Simulation summary

formula	symmetry	theory	result
blödite-type Na<sub>2</sub>Ni(SO<sub>4</sub>)<sub>2</sub>·4H<sub>2</sub>O	-	r²SCAN+U	N<sub>V</sub> (300 K) 7.2e+20 cm⁻³; valence-band separation E<sub>v1</sub> − E<sub>v2</sub> within the VBM spin channel 0.00 eV; energy distance to the opposite-spin VBM 0.07 eV
SrBiMnFeO<sub>6</sub>	R3	r²SCAN+U	N<sub>V</sub> (300 K) 1.4e+20 cm⁻³; valence-band separation E<sub>v1</sub> − E<sub>v2</sub> within the VBM spin channel 0.07 eV; energy distance to the opposite-spin VBM 0.27 eV
BaPuO2N	P4/mmm	DFT (r2SCAN)	N<sub>V</sub> (300 K) 6.5e+19 cm⁻³; valence-band separation E<sub>v1</sub> − E<sub>v2</sub> within the VBM spin channel 0.17 eV; energy distance to the opposite-spin VBM 0.07 eV
CsNiSbCl6	P312	r²SCAN+U+rVV10	N<sub>V</sub> (300 K) 1.3e+21 cm⁻³; valence-band separation E<sub>v1</sub> − E<sub>v2</sub> within the VBM spin channel 0.95 eV; energy distance to the opposite-spin VBM 0.06 eV
Li3NpPu2Te6	C2/m	r²SCAN+rVV10	N<sub>V</sub> (300 K) 9.2e+18 cm⁻³; valence-band separation E<sub>v1</sub> − E<sub>v2</sub> within the VBM spin channel 0.24 eV; energy distance to the opposite-spin VBM 0.74 eV
MnGaMoO<sub>6</sub>	P4<sub>2</sub>nm	r²SCAN+U	N<sub>V</sub> (300 K) 1.4e+20 cm⁻³; valence-band separation E<sub>v1</sub> − E<sub>v2</sub> within the VBM spin channel 0.49 eV; energy distance to the opposite-spin VBM 0.73 eV
Na<sub>3</sub>CrNp<sub>2</sub>S<sub>6</sub>	C2/m	DFT (r2SCAN)	N<sub>V</sub> (300 K) 5.7e+19 cm⁻³; valence-band separation E<sub>v1</sub> − E<sub>v2</sub> within the VBM spin channel 0.10 eV; energy distance to the opposite-spin VBM 2.00 eV
Na<sub>2</sub>Np<sub>2</sub>VS<sub>6</sub>	C2/m	DFT (r2SCAN)	N<sub>V</sub> (300 K) 2e+20 cm⁻³; valence-band separation E<sub>v1</sub> − E<sub>v2</sub> within the VBM spin channel 0.09 eV; energy distance to the opposite-spin VBM 1.64 eV
VSe2O6	P4cc	r²SCAN+U	N<sub>V</sub> (300 K) 1.3e+21 cm⁻³; valence-band separation E<sub>v1</sub> − E<sub>v2</sub> within the VBM spin channel 0.00 eV; energy distance to the opposite-spin VBM 0.07 eV
NaZnFe<sub>2</sub>(PO<sub>4</sub>)<sub>3</sub>	P2<sub>1</sub>2<sub>1</sub>2<sub>1</sub>	r²SCAN+U	N<sub>V</sub> (300 K) 1.2e+21 cm⁻³; valence-band separation E<sub>v1</sub> − E<sub>v2</sub> within the VBM spin channel 0.00 eV; energy distance to the opposite-spin VBM 0.01 eV
Cd<sub>2</sub>PdNpO<sub>6</sub>	C2/m	DFT (r2SCAN)	N<sub>V</sub> (300 K) 2.5e+20 cm⁻³; valence-band separation E<sub>v1</sub> − E<sub>v2</sub> within the VBM spin channel 0.00 eV; energy distance to the opposite-spin VBM 0.03 eV
Na3AmBr6	R3	r²SCAN+rVV10	N<sub>V</sub> (300 K) 2.7e+20 cm⁻³; valence-band separation E<sub>v1</sub> − E<sub>v2</sub> within the VBM spin channel 0.00 eV; energy distance to the opposite-spin VBM 1.05 eV
NiMn<sub>2</sub>O<sub>4</sub>	P1	r²SCAN+U	N<sub>V</sub> (300 K) 8.2e+19 cm⁻³; valence-band separation E<sub>v1</sub> − E<sub>v2</sub> within the VBM spin channel 0.06 eV; energy distance to the opposite-spin VBM 0.98 eV
GdMo<sub>2</sub>SbO<sub>9</sub>	C2/c	DFT (r2SCAN)	N<sub>V</sub> (300 K) 6.4e+20 cm⁻³; valence-band separation E<sub>v1</sub> − E<sub>v2</sub> within the VBM spin channel 0.00 eV; energy distance to the opposite-spin VBM 0.00 eV
Sr2YMoO6	P21/c	r²SCAN+U	N<sub>V</sub> (300 K) 1.4e+20 cm⁻³; valence-band separation E<sub>v1</sub> − E<sub>v2</sub> within the VBM spin channel 0.00 eV; energy distance to the opposite-spin VBM 1.85 eV
Eu<sub>3</sub>B<sub>2</sub>S<sub>6</sub>	C2/c	DFT (r2SCAN)	N<sub>V</sub> (300 K) 2.5e+21 cm⁻³; valence-band separation E<sub>v1</sub> − E<sub>v2</sub> within the VBM spin channel 0.00 eV; energy distance to the opposite-spin VBM 2.02 eV
NaIn<sub>2</sub>PuI<sub>6</sub>	R3	r²SCAN+rVV10	N<sub>V</sub> (300 K) 2e+20 cm⁻³; valence-band separation E<sub>v1</sub> − E<sub>v2</sub> within the VBM spin channel 0.02 eV; energy distance to the opposite-spin VBM 0.21 eV
Li<sub>2</sub>MnBr<sub>6</sub>	R-3	r²SCAN+U+rVV10	N<sub>V</sub> (300 K) 3.2e+19 cm⁻³; valence-band separation E<sub>v1</sub> − E<sub>v2</sub> within the VBM spin channel 0.06 eV; energy distance to the opposite-spin VBM 0.14 eV
K<sub>2</sub>Am<sub>2</sub>Ti<sub>3</sub>O<sub>10</sub>	Fmm2	DFT (r2SCAN)	N<sub>V</sub> (300 K) 2.2e+20 cm⁻³; valence-band separation E<sub>v1</sub> − E<sub>v2</sub> within the VBM spin channel 0.00 eV; energy distance to the opposite-spin VBM 1.47 eV
CoFeCrO<sub>4</sub>	P4<sub>1</sub>22	r²SCAN+U	N<sub>V</sub> (300 K) 2.2e+20 cm⁻³; valence-band separation E<sub>v1</sub> − E<sub>v2</sub> within the VBM spin channel 0.01 eV; energy distance to the opposite-spin VBM 0.21 eV
BaTmCo<sub>4</sub>O<sub>7</sub>	P1	r²SCAN+U	N<sub>V</sub> (300 K) 2.6e+20 cm⁻³; valence-band separation E<sub>v1</sub> − E<sub>v2</sub> within the VBM spin channel 0.06 eV; energy distance to the opposite-spin VBM 0.05 eV
Cr(BF<sub>4</sub>)F	C2/c	r²SCAN+U	N<sub>V</sub> (300 K) 1e+21 cm⁻³; valence-band separation E<sub>v1</sub> − E<sub>v2</sub> within the VBM spin channel 0.00 eV
Li<sub>4</sub>MnSnW<sub>2</sub>O<sub>12</sub>	P1	r²SCAN+U	N<sub>V</sub> (300 K) 3e+20 cm⁻³; valence-band separation E<sub>v1</sub> − E<sub>v2</sub> within the VBM spin channel 0.05 eV; energy distance to the opposite-spin VBM 0.20 eV
K<sub>2</sub>NaVI<sub>6</sub>	R-3	r²SCAN+U+rVV10	N<sub>V</sub> (300 K) 2.3e+19 cm⁻³; valence-band separation E<sub>v1</sub> − E<sub>v2</sub> within the VBM spin channel 0.09 eV; energy distance to the opposite-spin VBM 0.04 eV